Computed values

GaN(10-10) slab, initially bare, with Cl surface coverage of 4.1 atoms per square nanometre, reaction HCl(g) → Cl(surface) + 1/2 H2(g), simulation cell with a 0.99 nm² cross-section parallel to the surface; HSE06//r²SCAN+rVV10 (remark: not checked against measurements); coverage-averaged reaction energy, 0 → this coverage -0.38 eV